We ran r2SCAN+rVV10 on a polar o-phase (Pca21) Hf₀.₅Zr₀.₅O₂ (110) film with 8 layers of metal ions and vacuum on both sides (P ∥ c, alt. Hf/Zr planes, O swapped for NH on both sides, 1 per side per 37 Å²) (remark: not checked against measurements) and found that its average bond distance in metal layer 1 counting inward from the surface (mean of top and bottom) is 2.084 Å, its average bond distance in metal layer 2 counting inward from the surface (mean of top and bottom) is 2.133 Å, its average bond distance in metal layer 3 counting inward from the surface (mean of top and bottom) is 2.137 Å and its average bond distance in metal layer 4 counting inward from the surface (mean of top and bottom) is 2.139 Å.

We ran r2SCAN+rVV10 on a free-standing (001) slab of tetragonal (P42/nmc) HfO₂ with 5 cation layers (indices defined for lattice constants 3.6, 3.6, 5.2 Å, nothing adsorbed) (remark: not checked against measurements; it may have no barrier to the lower form; only metastable) and found that its average bond distance in metal layer 1 counting inward from the surface (mean of top and bottom) is 2.041 Å, its average bond distance in metal layer 2 counting inward from the surface (mean of top and bottom) is 2.101 Å and its average bond distance in metal layer 3 counting inward from the surface (mean of top and bottom) is 2.116 Å.

When an antipolar o-ZrO₂ (211) film (Pbca, freestanding, 3 cation layers thick) (indices defined for lattice constants 10.1, 5.3, 5.1 Å, nothing adsorbed) is calculated with r2SCAN+rVV10 (remark: not checked against measurements), the average bond distance in metal layer 1 counting inward from the surface (mean of top and bottom) is 2.125 Å and the average bond distance in metal layer 2 counting inward from the surface (mean of top and bottom) is 2.148 Å.